Calculated properties

formula & system & theory & remark & result \\
\hline
diffusion of the pair of substitutional Cl and a vacancy on Si sites along the (114)[1-10] symmetric tilt grain boundary in C11b MoSi2 & - & r²SCAN & not checked against measurements & E_seg relative to the same defect in bulk MoSi₂ (negative = bound) -3.22 eV \\
thermal ALD of CuAl2 on Al/Cu-terminated θ-CuAl2(101) from Cu(hfac)(vtms), then Al(CH3CH(CH2)CH3)3 & doses: 10 Pa for 2 s then 100 Pa for 10 s, with 5 s purges, hfac: hexafluoroacetylacetonate, vtms: vinyltrimethylsilane, SiC5H12 & a mean-field microkinetic model on r2SCAN+rVV10//rev-vdW-DF2 (worse than guessing on published processes) & this model missed its lab check; the precursor already loosens a ligand as it lands; the model has no sink for the precursor's carbon, so any that stays limits growth; saturation is unsure, as dense layers rebuild the surface; no growth of CuAl2, with solid AlF3 favoured; that may be false, as this functional puts deposition too far uphill; the co-reactant alone keeps depositing its own metal & net areal density of Al atoms added per cycle at 100 °C 0.00 atoms/nm²; net areal density of Cu atoms added per cycle at 100 °C 0.00 atoms/nm² \\
amorphous In-Ga oxide (In:Ga = 1:2) & O atom (bonded to 3 In; 3.76 Å from the defect) at an O vacancy holding one H (charge -1; as H on metal; the missing O was bonded to 1 In and 3 Ga; nearest metals Ga at 1.7 Å, Ga at 1.9 Å, Ga at 2.2 Å, In at 2.5 Å and Ga at 3.4 Å) & r²SCAN & not checked against measurements; a learned potential made the glass; it may ionize in a larger cell; metals trap two of the electrons, and in HSE06 such forms are almost never as stable as charge +1; without the cell's charged background, about 0.2 eV higher per unit of positive charge; with the core hole its sign may differ & initial-state ΔBE(O 1s) vs. the O mean in the defect-free film -0.69 eV; O 1s binding energy shift without final-state effects, relative to the same atom in the absence of the defect -0.15 eV \\
interstitial Si near the interface of Si4O5N2 on Si(001) & 1.6 Å into the Si from interface 1, bonded to 5 Si at charge +2, bonded to 4 Si at charge -1 & TASK & one site in one model; one charge is only metastable; the defect moves or rebonds away from this site; the same calculation in HSE06 missed its lab check & thermodynamic charge-state transition energy (0/-1) from the top of the silicon valence band 1.30 eV \\
initially bare Ir(100), after adsorbing 20.4 O per nm² & reaction 1/2 O2(g) → O(surface), 1.18 nm² cell & rev-vdW-DF2//r2SCAN+rVV10 & r2SCAN+rVV10 missed its lab check; a rebuilt layer, which a real surface needn't reach; r2SCAN+rVV10's magnetism here may be an artefact; this coverage is unstable against its neighbours, or a lower structure was missed & avg. reaction energy, zero to current coverage -1.34 eV; mean differential reaction energy over the coverage step from 13.6 per nm² to this coverage -0.57 eV \\
dissociation of adsorbed CO into C* and O* on Si-terminated TaSi₂(101̄2) precovered with 15.7 Si atoms nm⁻² & slab cell with a surface area of 1.53 nm² & optB88-vdW//rev-vdW-DF2 & the same calculation in rev-vdW-DF2 missed its lab check on clean surfaces' barriers; an adsorbed state may be short-lived; the layer has a lower arrangement that the search missed; the saddle has no imaginary mode on a rigid slab; the surface itself rearranges; the layer is metastable & barrier height from the adsorbed reactant to the transition state 0.59 eV \\
silicon dangling bond with three oxygen back bonds near the interface between SiO₂ and Si(001) (model 3) & 3.6 Å into the amorphous SiO2 from interface 2, total charge 0, reaction: Si-H + NH3 → Si-NH2 + H2 & r2SCAN+rVV10 & one path at one site in one model; the reactants have a lower arrangement; not checked against measurements & relative energy of the initial configuration (zero: neutral passivated defect alone + gaseous NH₃) -0.23 eV \\
O vacancy near the amorphous Al₂O₃/amorphous SiO₂ interface & 6.1 Å into the amorphous SiO2 from interface 1, total charge 0, reaction: among the atoms of Si-Si + a free H atom, a step that forms Si-H & r²SCAN & one path at one site in one model; may include a change elsewhere in the stack; not checked against measurements & final-state energy relative to the neutral site and a free H atom -3.51 eV \\